We ran LAK on r2SCAN geometries on an In atom (bonded to 5 O at 2.06 to 2.18 Å) in In-Ga-Zn oxide (amorphous, 3:1:1 metal atomic ratio) (defect-free, quenched sample 1) (remark: such values missed their lab check, which had only other elements; a learned potential made the glass) and found that its ¹¹⁵In C_Q is -208 MHz.
When the aqueous oxidation of the Si-C bond of Si(OSiH3)3-CH3 (a cluster model of a low-k organosilicate) by H2O2 with F⁻ (3 further explicit waters, etchant at 1 mol/L, its parts already together, multistep oxidation) is calculated with LC-ωPBE-D3(BJ)/SMD//B3LYP-D4 (remark: this method missed its lab check), the ΔG of the reactant complex vs. separated reactants (25 °C) is 28.2 kJ mol⁻¹, the ΔG at 25 °C from the separated reactants to the first transition state (Si–O bond formation with hydrogen transfer) is 79.2 kJ mol⁻¹, the ΔG(INT) vs. separated reactants (adduct, 25 °C) is 73.9 kJ mol⁻¹, the Gibbs energy of the second transition state relative to the separated reactants (C-O forms, Si-C breaks, O-O breaks and H transfer, 25 °C) is 178.8 kJ/mol and the G_rel of the product complex (25 °C, reference: infinitely separated reactants) is -307.9 kJ mol⁻¹.
When a free-standing 1.26 nm thick (100) film of NiSi2 [Fm-3m] (9 atomic layers, both faces Si-terminated) is calculated with RPBE on rescaled r2SCAN geometries (remark: this method missed its lab check on elements' work functions), the electron work function is 4.63 eV.
When a recoiling Si atom in Si3N4 (β-Si3N4 structure, bonded to 4 N, 182-atom cell at 0 K, kicked along [-0.9 -0.1 1 -0.09], 56° from pointing at a bonded neighbour, on a line that passes 1.3 Å from the N atom 3.0 Å ahead, one trajectory after a recoil of 81 eV) is calculated with r²SCAN (remark: not checked against measurements), the trajectory maximum of E_pot − E_pot(perfect crystal) is 55.94 eV.
We ran PBE0-D3(BJ) on r2SCAN+rVV10 geometries on the reaction Ti-O + H2O → Ti-OH + H-O of one molecule with one Ti-O bond in amorphous TiO2 (at one 1.92 Å bond picked as typical, with the attacked Ti bonded to 6 O, and the leaving O to 3 Ti at angles of 97° and 155° to the bond) (remark: not checked against measurements; a learned potential made the glass; other bonds change too; the search is unsure in glasses with a metal) and found that its energy of the molecular precursor state relative to the gas-phase molecule plus the empty glass is 0.47 eV.
When migration of the C_O–V_O pair in monoclinic ZrO2 [P21/c] (path: the lowest for long-range travel along one line, charge 0) is calculated with r²SCAN (remark: a rival form or path lies close; it may have changed its form; not checked against measurements), the diffusion barrier at -2% equibiaxial strain in the (001) plane is 2.174 eV.
When gaseous Mo(N2) (name: (dinitrogen)molybdenum) is calculated with ωB97X-D3(BJ), the center–ligand internuclear distance R(Mo–N) is 4.030 angstrom.
We ran r2SCAN + T-matrix and Boltzmann transport on a substitutional Re impurity at the In site in cubic InP [F-43m] (neutral, 1e20 defects/cm³) (remark: this method missed its lab check) and found that its lattice thermal conductivity κ_L at room temperature in the mass-only approximation for defect scattering is 33.0 W/(m K) and its lattice thermal conductivity κ_L at room temperature including only the force-constant perturbation of the defect is 35.4 W/(m K).
We ran r2SCAN+rVV10//rev-vdW-DF2 on the reaction SiClOH* → OH* + SiCl* on Mo/Si-terminated tetragonal MoSi2(110) (remark: not checked against measurements) and found that its surface reaction energy ΔE, each adsorbate in its own cell is 0.08 eV.
We ran rev-vdW-DF2//r2SCAN+rVV10 on SiMe3Cl adsorbed on hydroxylated β-Ga2O3(010), with 5.8 terminal OH and 5.8 bridging OH per nm² (coverage 0.73 per nm², reacted: split into SiC3H9 (on O) and Cl (on Ga), 1 Si-Cl bond opened) (remark: not checked against measurements; other products may be lower) and found that its reactive adsorption energy from the gas (negative if exothermic) is -1.51 eV.
We ran r²SCAN on an O atom (neighbours Zn at 1.91 Å (which has 4 O), Ga at 1.93 Å (4 O), Zn at 2.14 Å (5 O), In at 2.15 Å (6 O); 3.28 Å from the defect) at an O vacancy (charge +1; the missing O was bonded to 1 In, 1 Ga and 1 Zn; nearest metals Ga at 2.0 Å, Zn at 2.0 Å, In at 2.9 Å, Ga at 3.1 Å and Ga at 3.2 Å) in In-Ga-Zn oxide (amorphous, 1:2:1 metal atomic ratio) (remark: a learned potential made the glass; this form is never the stable one in HSE06) and found that its s-projected atomic spin population (PAW sphere) is 0.003 electrons and its p-electron spin moment of the atom within its PAW sphere is 0.038 electrons.
When the gas-phase dissociative ionization e⁻ + SiF2(NEt2) → SiF(NEt2) + F⁺ + 2 e⁻ is calculated with r2SCAN-D4//ωB97X-D3(BJ) (remark: not checked against measurements), the reaction threshold energy from thermochemistry at 0 K is 22.26 eV.
We ran scalar-relativistic LDA on an isolated pair of neutral Ba and Bi atoms (lowest electronic state found, spin-unrestricted) (remark: unlike r2SCAN's) and found that its net number of unpaired spins at a separation of 0.7 Å is 3.
When an O atom (neighbours Ga at 1.81 Å (which has 4 O), Ga at 1.87 Å (4 O), In at 2.23 Å (6 O)) in low-density a-InGaZnO4 (ρ = 5.24 g/cm³) (defect-free, quenched sample 3, 1 eV broadening, energy scale calibrated to ZnO's measured peak) is calculated with r2SCAN with half a core hole (remark: not checked against measurements; a learned potential made the glass), the peak absorption cross section at the oxygen K edge (1st peak out of 2) is 1.35 Mb and the absolute height of the 2nd of 2 peaks in the oxygen K-edge absorption spectrum is 0.43 Mb.
We ran LAK on r2SCAN geometries on a Ga atom (bonded to 4 O; 3.95 Å from the defect) at interstitial H (charge -1; as a hydroxyl; nearest metals Ga at 2.5 Å, Zn at 2.6 Å, Zn at 2.6 Å, In at 2.6 Å and Zn at 2.7 Å) in In-Ga-Zn oxide (amorphous, 1:1:4 metal atomic ratio) (remark: such values missed their lab check; a learned potential made the glass; it may ionize in a larger cell; metals trap two of the electrons, and in HSE06 such forms are almost never as stable as charge +1) and found that its ⁷¹Ga C_Q is -9.9 MHz.
When gaseous HfClBr2 (name: dibromochlorohafnium) is calculated with binary-encounter-Bethe (BEB) theory on Hartree-Fock orbitals with an ωB97M-V threshold (remark: not checked against measurements; Hartree-Fock's electronic state may differ from DFT's), the σ_max (total electron-impact ionization) is 14.7 Å² and the peak position of the electron-impact ionization cross section is 64 eV.